Computed values

With r²SCAN, we obtain for the (112) Pd5InP surface (space group P4/mmm, tetragonal) a γ_surf of 1.37 J/m2.
Calculations on Cu8Si (space group Cmcm, orthorhombic) with r²SCAN+rVV10 yield a magnetization M of 0.00 μ_B/atom.
With r²SCAN, we obtain for the (041) BaAg2HgF6 surface (space group Cmmm, orthorhombic) (remark: perhaps lowered by a distortion) a γ_surf of 0.21 J/m2.
Calculations on the (010) CaAg2Bi2 surface (space group Cmcm, orthorhombic) with r²SCAN yield an E_vac − E_F of 4.16 eV.